Calculated properties

Si(OH)2F-NHSiH3 + H2O reaction in aqueous solution (Si–N cleavage, silicon nitride cluster model), in neat water with 3 additional explicit waters, associative route
functional: ωB97M-V/SMD//B3LYP-D4
remark: this method missed its lab check
fourth transition-state free energy with respect to infinitely separated reactants (silicon–nitrogen bond cleavage, 25 °C): 8.5 kJ mol⁻¹
ΔGPC relative to isolated reactants (T = 25 °C): -19.4 kJ mol⁻¹

splitting of the silicon–nitrogen bond of Si(NH2)2-NH in the Si(NH2)2NH(SiH2NH)2 ring, a molecular model of silicon nitride, through H3O⁺-mediated acid hydrolysis in water, with 3 extra explicit water molecules and 1 M etchant, via an associative route
functional: PBE0-D3(BJ)/SMD//B3LYP-D4
remark: this method missed its lab check; in ωB97M-V/SMD it lies below a neighboring minimum, so is no barrier from that side
ΔG(isolated reactants → H-transfer TS4) at 25 °C: -4.9 kJ mol⁻¹
ΔG‡ of TS5 measured from the separated reactants (H-transfer step, 25 °C): -3.6 kJ mol⁻¹

aqueous cleavage of the Sn-O bond of Sn(OH)3-OSn(OH)3 (a cluster model of SnO2) by oxalic acid, explicit solvation by 3 further H2O, 1 mol dm⁻³ etchant, mechanism in which the metal first coordinates the new ligand
functional: PBE0-D3(BJ)/SMD//B3LYP-D4
remark: this method missed its lab check; no saddle was found, so a constrained structure stands in for it; includes the metal's uptake of water; the metal may hold too few waters; forms with a further bridge, which can be much lower, were left out
fourth transition-state free energy with respect to infinitely separated reactants (tin–oxygen bond cleavage, 25 °C): -84.5 kJ mol⁻¹

the aqueous cleavage of the Si-O bond of SiF3-OGe(OH)3 (a cluster model of SiGe's oxide) by F⁻, 3 further explicit waters, etchant at 1 mol/L, associative path
functional: ωB97M-V/C-PCM//B3LYP-D4
remark: this method missed its lab check
fourth transition-state free energy with respect to infinitely separated reactants (silicon–oxygen bond cleavage, 25 °C): -22.4 kJ mol⁻¹
ΔGPC relative to isolated reactants (T = 25 °C): -37.2 kJ mol⁻¹

aqueous-phase HF2⁻-induced scission of the silicon–nitrogen bond in SiH2(NH2)-NHSiH3 (a cluster representing hydrogen-rich nitride or polysilazane), with 3 extra explicit water molecules and 1 M etchant, via an associative route
functional: r²SCAN-D4/SMD//B3LYP-D4
remark: this method missed its lab check; no saddle was found, so a constrained structure stands in for it
fourth transition-state free energy with respect to infinitely separated reactants (silicon–nitrogen bond cleavage, 25 °C): -8.7 kJ mol⁻¹

aqueous-phase Ge–O bond scission by F⁻ in the GeF3-OSiH3 model cluster for the oxide of SiGe, with 3 extra explicit water molecules and 1 M etchant, via an associative route
functional: LC-ωPBE-D3(BJ)/SMD//B3LYP-D4
remark: this method missed its lab check
fourth transition-state free energy with respect to infinitely separated reactants (germanium–oxygen bond cleavage, 25 °C): -31.9 kJ mol⁻¹
ΔGPC relative to isolated reactants (T = 25 °C): -57.9 kJ mol⁻¹

Si(OH)F2–OSiH3 + H3O⁺(aq) (Si–O acid hydrolysis, SiO2 cluster model), with 3 extra explicit water molecules and 1 M etchant, via an associative route
functional: DLPNO-CCSD(T)/CBS//B3LYP-D4 plus ωB97M-V/SMD solvation
remark: this method missed its lab check; probably too high, as the hydronium must stay beside the bond
relative Gibbs free energy of transition state 4 at 25 °C (Si–O bond cleavage and H transfer, separated reactants = 0): 79.3 kJ mol⁻¹
ΔGPC relative to isolated reactants (T = 25 °C): 56.2 kJ mol⁻¹

the aqueous cleavage of the Si-Sn bond of SiH2(OH)-SnH3 (a cluster model of SiGeSn) by HF2⁻, 3 further explicit waters, etchant at 1 mol/L, direct path with no adduct
functional: PBE0-D3(BJ)/SMD//B3LYP-D4
remark: this method missed its lab check
ΔG(TS4) vs. separated reactants (2 H transfers, 25 °C): 14.6 kJ mol⁻¹
ΔGPC relative to isolated reactants (T = 25 °C): -66.0 kJ mol⁻¹

Si(NHSiH3)(NH2)2-NH2 + H2O reaction in aqueous solution (Si–N cleavage, silicon nitride cluster model), in neat water with 3 additional explicit waters, associative route
functional: PBE0-D3(BJ)/SMD//B3LYP-D4
remark: this method missed its lab check
fourth transition-state free energy with respect to infinitely separated reactants (silicon–nitrogen bond cleavage, 25 °C): -7.2 kJ mol⁻¹
ΔGPC relative to isolated reactants (T = 25 °C): -53.0 kJ mol⁻¹

Si-O cleavage by aqueous HO2⁻ (O-O bond preserved) in a SiF3-OSi(OH)3 cluster representing SiO2, with 3 extra explicit water molecules and 1 M etchant, via an associative route
functional: ωB97M-V/C-PCM//B3LYP-D4
remark: this method missed its lab check
ΔG(TS4) vs. separated reactants (2 H transfers, 25 °C): -18.6 kJ mol⁻¹
G_rel of the 4th intermediate (adduct, 25 °C, separated reactants as reference): -22.6 kJ mol⁻¹
ΔG(INT5, adduct) at 25 °C relative to separated reactants: -41.9 kJ mol⁻¹
relative free energy of TS6 (Si-O scission, 25 °C, isolated reactants = 0): -35.3 kJ mol⁻¹
ΔGPC relative to isolated reactants (T = 25 °C): -63.0 kJ mol⁻¹

the aqueous cleavage of the Ge-O bond of GeCl3-OGeH3 (a cluster model of GeO2) by F⁻, 3 further explicit waters, etchant at 1 mol/L, associative path
functional: PBE0-D3(BJ)/SMD//B3LYP-D4
remark: this method missed its lab check
fourth transition-state free energy with respect to infinitely separated reactants (germanium–oxygen bond cleavage, 25 °C): 28.6 kJ mol⁻¹
ΔGPC relative to isolated reactants (T = 25 °C): 2.9 kJ mol⁻¹

the aqueous cleavage of the Si-N bond of Si(NHSiH3)(NH2)2-NHSiH3 (a cluster model of silicon nitride) by HF with H3O⁺, 3 further explicit waters, etchant at 1 mol/L, its parts already together, associative path
functional: PBE0-D3(BJ)/SMD//B3LYP-D4
remark: this method missed its lab check
ΔG(TS4) vs. separated reactants (2 H transfers, 25 °C): -52.7 kJ mol⁻¹
G_rel of the 4th intermediate (adduct, 25 °C, separated reactants as reference): -117.6 kJ mol⁻¹
Gibbs energy at 25 °C of the fifth transition state, in which the silicon–nitrogen bond breaks, measured from the separate reactants: -80.5 kJ mol⁻¹
ΔGPC relative to isolated reactants (T = 25 °C): -127.9 kJ mol⁻¹

the aqueous cleavage of the Si-N bond of Si(NH2)F2-NHSiH3 (a cluster model of silicon nitride) by water, 3 further explicit waters, in pure water, associative path
functional: PBE0-D3(BJ)/SMD//B3LYP-D4
remark: this method missed its lab check
ΔG‡ of TS4 measured from the separated reactants (Si–O bond-forming step, 25 °C): 15.6 kJ mol⁻¹
G_rel of the 4th intermediate (adduct, 25 °C, separated reactants as reference): 6.4 kJ mol⁻¹
relative Gibbs free energy of TS5 (2 H transfers, 25 °C, separated reactants = 0): 19.8 kJ mol⁻¹
ΔG(INT5, adduct) at 25 °C relative to separated reactants: -38.9 kJ mol⁻¹
relative free energy of TS6 (Si-N scission, 25 °C, isolated reactants = 0): -17.5 kJ mol⁻¹
ΔGPC relative to isolated reactants (T = 25 °C): -55.6 kJ mol⁻¹

F⁻-induced Si–O bond scission in the SiO2 model cluster Si(OH)F2-OSiH3 in water, with 3 extra explicit water molecules and 1 M etchant, via an associative route
functional: ωB97M-V/SMD//B3LYP-D4
remark: this method missed its lab check
fourth transition-state free energy with respect to infinitely separated reactants (silicon–oxygen bond cleavage, 25 °C): 33.1 kJ mol⁻¹
ΔGPC relative to isolated reactants (T = 25 °C): -7.4 kJ mol⁻¹

H3PO4-induced Si–O scission of Si(NH2)2(OH)-OSiH3 (SiON cluster model) in water, with 3 extra explicit water molecules and 1 M etchant, via an associative route
functional: r²SCAN-D4/SMD//B3LYP-D4
remark: this method missed its lab check; in ωB97M-V/SMD it lies below a neighboring minimum, so is no barrier from that side
ΔG(TS4) vs. separated reactants (2 H transfers, 25 °C): -18.0 kJ mol⁻¹

Si–N bond-breaking reaction between OH⁻ and a cluster mimicking silicon nitride (Si(NH2)F2-N(SiH3)2) under aqueous conditions, with 3 extra explicit water molecules and 1 M etchant, via an associative route
functional: ωB97M-V/C-PCM//B3LYP-D4
remark: this method missed its lab check; in ωB97M-V/SMD it lies below a neighboring minimum, so is no barrier from that side
ΔG(isolated reactants → H-transfer TS4) at 25 °C: -5.1 kJ mol⁻¹